Calculated properties

We ran HSE06 on Li₂Hg₂S₃ (I4̄m2) and found that its calculated direct band gap is 1.52 eV, its ρ_calc is 5.67 g/cc and its energy relative to competing phases is 50 meV atom⁻¹.
When SrRh2P2 (I4/mmm) is calculated with r²SCAN, from the optical spectrum, the ω_p,intra is 4.30 eV.
We ran r²SCAN+rVV10 on Mg₂Hg₃(AsO₄)₂ (P1̄) and found that its V/N is 14.4 Å^3/atom.
When Sn₂P₂Se₆ (tin hexaselenohypodiphosphate) (R3̄) is calculated with r²SCAN+rVV10, the electron DOS mass is 0.42 m_0, the electron effective mass in the lightest direction is 0.28 m_0, the electron effective mass in the heaviest direction is 1.17 m_0, the vertical energy gap from the conduction band edge to the next band up is 1.13 eV, the hole density-of-states effective mass is 2.25 m_0 and the m_h* along the lightest direction is 0.44 m_0.
We ran HSE06 on K₂Na₂BeP₂ (R3̄m) and found that its calculated direct band gap is 2.06 eV.
When Bi3Te2S (P-3m1) is calculated with r²SCAN+rVV10, the ρ_calc is 7.80 g/cc, the energy relative to competing phases is 4 meV atom⁻¹, the energy of cohesion is 2.90 eV/atom and the N(E_F) is 0.03 per eV per atom. Measurements on it find a density of 8.03 g/cm³ (sulphotsumoite, from X-ray cell).
We ran r²SCAN+rVV10 on NaGeBr₃ (R3c) and found that its V/N is 29.6 Å^3/atom.
We ran PBEsol on Ti₂CN (R3̄m) and found that its V/N is 9.6 Å^3/atom.